First-principles data

Task: estimate the r²SCAN result for interstitial C (C(i)) in hexagonal Ti5Si3 (pentatitanium trisilicide) (P63/mcm, No. 193).
Answer: relaxation volume (192-site supercell) -0.1 Å³ and distance from the defect atom to the nearest Ti atom 2.17 Å

Q: What does transition-state theory on rev-vdW-DF2//r²SCAN+rVV10 give for the reaction HfCl4 → HfCl3* + Cl* at a full inhibitor layer of butyltrihydroxysilane (bound by Si(nBu)(OH)3 → SiC4H11O3* + ½ H2; 5.4 per nm²), less one molecule per cell, on bare W(110) (1.48 nm² cell, gas at 10 Pa) (remark: not checked against measurements; from a constrained structure, not a true saddle; the inhibitors move aside, over an unknown barrier; the reference layer relaxed to a lower form; the top may be a constrained point on the way into the layer; with estimated vibrations)?
A: The log10 of the rate constant of the reaction from the adsorbed state in s⁻¹ (250 °C) is -10.0.

Q: What does transition-state theory on r²SCAN+rVV10 give for the reaction Ge-H* + Ge2H6 → Ge-GeH2(GeH3)* + H2 on Si0.5Ge0.5(100)-(2×1) with the dangling bond of each dimer atom saturated by one H (1.22 nm² periodic slab, gas held at 10 Pa) (remark: this method missed its lab check on sticking probabilities; a lower path may exist; one random arrangement of the alloy)?
A: The Arrhenius activation energy of the reaction from the adsorbed state (250 °C) is 1.95 eV, the log10 of the prefactor of the reaction from the adsorbed state in s⁻¹ (250 °C) is 12.4, the log10 of the rate constant of the reaction from the adsorbed state in s⁻¹ (250 °C) is -6.4, the log10 of the reverse rate constant in s⁻¹ (250 °C) is -11.6 and the log10 of the reaction probability per collision (250 °C) is -19.7.

Task: estimate the detailed balance with unit sticking on optB88-vdW//rev-vdW-DF2 result for surface-bound SiCl4 on PtSi (011) in the b < a < c axis setting, Si-terminated (remark: the same calculation in rev-vdW-DF2 missed its lab check on binding energies).
Answer: log10 of the desorption rate constant in s⁻¹ (200 °C) 10.9, log10 of the desorption rate constant in s⁻¹ (300 °C) 11.6 and log10 of the desorption rate constant in s⁻¹ (400 °C) 12.1

Q: What does HSE06//r²SCAN+rVV10 give for the reaction O(surface) + 2 HF(g) → 2 F(surface) + H2O(g) on InGaZnO4 (amorphous, initially bare) after 2-for-1 substitution of F for O at 7.7 O sites per square nanometer (1.16 nm² supercell) (remark: not checked against measurements; a rebuilt layer, which a real surface needn't reach; one patch of a glass that a learned potential made)?
A: The mean reaction energy (from zero up to this coverage) is -1.51 eV and the mean reaction energy (from 6.0 per nm² up to this coverage) is -1.26 eV.

Q: What does ωB97X-D3(BJ) give for gaseous AlMe(acac) (name: (acetylacetonato)(methyl)aluminium)?
A: The Al-C distance (center to ligand) is 1.966 Å, the Al-O distance (center to ligand) is 1.857 Å, the C-Al-O angle is 108 degrees and the O-Al-O angle is 94 degrees.

Q: What does ωB97M-V//ωB97X-D3(BJ) give for gaseous Mg(iPr-amd)2 (name: bis(N,N'-diisopropylacetamidinato)magnesium) (remark: not checked against measurements)?
A: The vertical ionization energy is 7.04 eV and the adiabatic ionization energy is 6.81 eV.

Task: estimate the r²SCAN + Boltzmann transport with electron-phonon scattering result for hexagonal Au2Ba (P6/mmm, No. 191) (remark: this method missed its lab check).
Answer: phonon-limited resistivity at 295 K (along a) 15.3 μΩ cm, phonon-limited resistivity at 295 K (along c) 31.4 μΩ cm, phonon-limited resistivity at 295 K (from the conductivity's mean over directions) 18.5 μΩ cm and electron mean free path at 295 K, as ρλ over the phonon-limited resistivity 13.0 nm

Task: estimate the r²SCAN result for an extra Mo atom in organosilicate glass (SiCOH) with two methyl groups to three Si (charge +1, mean over cells) (remark: the glass is a bond-switching model).
Answer: Bader charge of Mo (at the start of migration) 1.32 e, net spin moment (at the start of migration) 3.5 μB, distance from Mo to its nearest atom (at the start of migration) 1.82 Å and strain energy of the glass (at the start of migration) 4.36 eV

Q: What does DD-r²SCAN give for W on Hf's site in HfZrO4 (Pc) (net spin 2 μB at charge 0 and 3 μB at charge -1)?
A: The mass-weighted displacement ΔQ between the charge states (0/-1) is 4.34 amu^½ Å and the largest displacement of an atom between the charge states (0/-1) is 0.32 Å.

Q: What does ωB97M-V//ωB97X-D3(BJ) give for the gas-phase DEA channel GeF4(NH3) + e⁻ → GeF3(NH3)⁻ (as loosely bound fragments) + F (remark: not checked against measurements)?
A: The thermochemical threshold energy at 0 K is 1.78 eV.

Task: estimate the transition-state theory on HSE06-D3(BJ)//r²SCAN+rVV10 result for the reaction EtSH → SEt* + H* (by S-H scission; EtSH = ethanethiol) on a-Al2O3 (7.2 OH/nm²) (1.11 nm² periodic slab, gas held at 10 Pa) (remark: r2SCAN+rVV10 missed its lab check on sticking probabilities; one patch of a glass that a learned potential made; the product can fall back, so it assumes a further step that takes 1 s; the slab has a lower form; with estimated vibrations).
Answer: log10 of the net rate per site in s⁻¹, ignoring competing reactions (150 °C) -10.2, log10 of the net rate per site in s⁻¹, ignoring competing reactions (250 °C) -10.9, log10 of the net rate per site in s⁻¹, ignoring competing reactions (350 °C) -11.4 and log10 of the net rate per site in s⁻¹, ignoring competing reactions (450 °C) -11.8

Task: estimate the transition-state theory on rev-vdW-DF2//r²SCAN+rVV10 result for the reaction C6H4N3* + H* → benzotriazole at a full inhibitor layer of benzotriazole (bound by benzotriazole + OH* → C6H4N3* + H2O; 2.1 per nm²) on a-SiO2 (4.1 OH/nm²) (surface cell area 1.45 nm²) (remark: r2SCAN+rVV10 missed its lab check on layers' densities and losses; one patch of a glass that a learned potential made; the saddle covers only part of the step; the slab has a lower form).
Answer: Arrhenius activation energy of the forward reaction (250 °C) 1.67 eV and log10 of the rate constant of the forward reaction in s⁻¹ (250 °C) -3.2

Task: estimate the ωB97M-V/SMD//B3LYP-D4 with no outer waters and a literature proton hydration energy result for the aqueous equilibrium [Ca(H2O)9]²⁺ ⇌ [Ca(OH)(H2O)6]⁺ + 2 H2O + H⁺ (remark: this method missed its lab check; the method's mean absolute error on like measurements is 4.1 log units).
Answer: pKa at 25 °C 9.9 and standard Gibbs energy of reaction at 25 °C 56.8 kJ/mol

Task: estimate the rev-vdW-DF2 result for Cu–P(CH3)3 bond cleavage in adsorbed Cu(P(CH3)3) on Cu(111), with both fragments staying adsorbed (remark: this method missed its lab check).
Answer: activation barrier from the adsorbed reactant 0.70 eV

Q: What does ωB97M-V//ωB97X-D3(BJ) give for the gas-phase dissociation ZnMe(nBu) → Zn(nBu) + CH3 (remark: not checked against measurements)?
A: The bond dissociation energy at 0 K is 3.14 eV.

Task: estimate the CCSD(T)//PBE0-D3(BJ) result for the gas-phase reaction AsH2(NEt2) → AsH3 + EtN=CHMe (remark: not checked against measurements).
Answer: activation enthalpy at 298 K (one step) 324.9 kJ/mol

Task: estimate the HSE06 (partly with r²SCAN force constants) + T-matrix and Boltzmann transport result for interstitial B (B(i)) in InP (indium phosphide) (charge state +1, free-carrier scattering neglected, defect concentration 1 × 10²⁰ cm⁻³) (remark: the same calculation in r2SCAN missed its lab check on dopants that give free carriers; the defect's scattering is probably a little low).
Answer: mean phonon-defect scattering rate from the force-constant change alone (0.5 THz) 0.061 ns⁻¹, mean phonon-defect scattering rate from the force-constant change alone (1 THz) 2.5 ns⁻¹, mean phonon-defect scattering rate from the force-constant change alone (1.5 THz) 81 ns⁻¹, mean phonon-defect scattering rate from the force-constant change alone (2 THz) 51 ns⁻¹ and mean phonon-defect scattering rate from the force-constant change alone (3 THz) 38 ns⁻¹

Task: estimate the r²SCAN+rVV10 result for the band of the twist of SiH2 bonded to Cl and Ge (one mode per cell) at the reacting site after the step SiH2Cl2(g) → SiH2Cl* + Cl* (at neighbouring atoms of two dimers in one row (bare Ge and bare Ge)) on Si(001)-2×1 with adsorbed H on all spectator sites (2.4 nm² surface cell) (remark: not checked against measurements; this method's intensities are noisy on Si and Ge, and weak ones by twofold or more; the product may have lower forms).
Answer: infrared intensity (per cell, field normal to the surface) 3.3 km/mol

Q: What does r²SCAN give for a Zn atom (bonded to 4 O; 3.45 Å from the defect) at an O vacancy (charge +2; the missing O was bonded to 2 Ga and 1 Zn; nearest metals Zn at 1.6 Å, Ga at 2.4 Å, Ga at 2.7 Å, Zn at 3.5 Å and Ga at 3.5 Å) in amorphous In-Ga-Zn oxide (In:Ga:Zn = 2:3:1) (remark: such values missed their lab check; a learned potential made the glass; the sign means little, as η is near 1)?
A: The quadrupole coupling C_Q of ⁶⁷Zn is 22.3 MHz and the field-gradient asymmetry η is 0.90.

Task: estimate the transition-state theory on r²SCAN+rVV10 result for RuO4 adsorbed on a full inhibitor layer of isopropanol (bound by iPrOH → C3H7O* + ½ H2; 3.8 per nm²), less one molecule per cell, on clean (0001) surface of ruthenium (surface cell area 1.57 nm²) (remark: not checked against measurements; with estimated vibrations).
Answer: Arrhenius activation energy of molecular desorption (250 °C) 4.64 eV, log10 of the prefactor of molecular desorption in s⁻¹ (250 °C) 17.7, log10 of the rate constant of molecular desorption in s⁻¹ (150 °C) -37.6, log10 of the rate constant of molecular desorption in s⁻¹ (250 °C) -27.0 and log10 of the rate constant of molecular desorption in s⁻¹ (350 °C) -19.8

Task: estimate the ωB97M-V/SMD//B3LYP-D4 result for the reaction HF + SiF3(OAs(OH)2) → SiF4 + As(OH)3 in aqueous solution (non-ionized species at 1 mol·L⁻¹ in pure water, solvent not modeled explicitly) (remark: checked against only a few measurements; the continuum hydrates HF too weakly).
Answer: Gibbs energy of reaction at 25 °C -14.2 kJ/mol and electronic energy of reaction -2.0 kJ/mol

Q: What does PBEsol + Boltzmann transport with electron-phonon scattering give for B2 CdSr (remark: the same calculation in r2SCAN missed its lab check)?
A: The phonon-limited resistivity at 295 K is 19.8 μΩ cm and the electron mean free path at 295 K, as ρλ over the phonon-limited resistivity is 7.51 nm.

Task: estimate the HSE06 on r²SCAN+rVV10 geometries result for a free-standing (100) film of 5 cation layers cut from cubic (Fm-3m) ZrO2 (bare, held to its symmetry) (remark: not checked against measurements; keeps its phase only while its symmetry is held; the k-mesh can miss a band edge).
Answer: ionisation energy (mean of both faces) 8.21 eV, electron affinity (mean of both faces) 3.58 eV and calculated band gap (counting any surface states) 4.62 eV

Q: What does rev-vdW-DF2//r²SCAN+rVV10 give for MoF6 adsorbed on a full inhibitor layer of acetylacetone (enol) (bound by Hacac → C5H7O2* + ½ H2; 3.4 per nm²) on bare TiN(100) (1.78 nm² cell) (remark: not checked against measurements; its electronic state is in doubt; the adsorbed precursor is ionized, so this holds only at about one per cell)?
A: The molecular adsorption energy (negative if bound) is -1.72 eV.

Task: estimate the r²SCAN-D4//ωB97X-D3(BJ) result for the gas-phase dissociative ionization e⁻ + SiH2MeCl → SiHMeCl⁺ + H + 2 e⁻ (remark: not checked against measurements).
Answer: thermochemical threshold energy at 0 K 11.09 eV

Q: What does HSE06 give for CuBe2 (Fd-3m) (remark: not checked against measurements)?
A: The ballistic conductance per area (across the (001) plane) is 0.582 ×10¹⁵ S/m², the ballistic conductance per area (across the (110) plane) is 0.570 ×10¹⁵ S/m², the ballistic conductance per area (across the (111) plane) is 0.561 ×10¹⁵ S/m² and the ballistic conductance per area (mean over all planes) is 0.573 ×10¹⁵ S/m².

Task: estimate the optB88-vdW//rev-vdW-DF2 result for Si3H8 on the Si-terminated (110) surface of Mo3Si (remark: the same calculation in rev-vdW-DF2 missed its lab check on binding energies).
Answer: harmonic free energy of adsorption at 10 Pa (200 °C) -0.50 eV, harmonic free energy of adsorption at 10 Pa (300 °C) -0.20 eV and harmonic free energy of adsorption at 10 Pa (400 °C) 0.11 eV

Q: What does LAK on r²SCAN geometries give for an In atom (bonded to 6 O; 3.96 Å from the defect) at an O vacancy holding one H (charge -1; as H on metal; the missing O was bonded to 4 In; nearest metals In at 1.9 Å, In at 2.2 Å, In at 2.3 Å, In at 2.7 Å and Zn at 2.9 Å) in amorphous ternary oxide containing indium and zinc in a mole ratio of 1 to 2 (remark: such values missed their lab check, which had only other elements; a learned potential made the glass; it may ionize in a larger cell; metals trap two of the electrons, and in HSE06 such forms are almost never as stable as charge +1)?
A: The quadrupole coupling C_Q of ¹¹⁵In is -139 MHz.

Task: estimate the optB88-vdW//rev-vdW-DF2 result for TaCl adsorbed on Si-terminated TaSi2(10-12) (remark: the same calculation in rev-vdW-DF2 missed its lab check).
Answer: formation energy (against Ta(s), HCl(g) and H2(g)) -1.70 eV

Q: What does scalar-relativistic PBE0 give for a two-atom system of uncharged N and Pb in free space (energies in the center-of-mass system, classical scattering by the repulsive branch of the lowest state identified) (remark: not checked against measurements)?
A: The momentum-transfer cross section (at 100 eV) is 3.19 Å², the momentum-transfer cross section (at 300 eV) is 1.90 Å², the momentum-transfer cross section (at 1000 eV) is 0.960 Å² and the momentum-transfer cross section (at 3000 eV) is 0.453 Å².

Q: What does ωB97M-V/SMD//B3LYP-D4 with no outer waters give for the [Ge(C2H4NO2)(OH)3] species in an aqueous medium (trigonal bipyramidal, singlet, ligand bound by 1 O on N and 1 carbonyl O, protonated at amide N; ligand, in any protonation state: acetohydroxamate)?
A: The intrinsic atomic orbital charge on Ge is 1.72 e, the intrinsic atomic orbital charge on the acetohydroxamate ligand is -0.29 e, the mean intrinsic atomic orbital charge per hydroxide ligand is -0.48 e and the intrinsic atomic orbital charge on the most positive H is 0.411 e.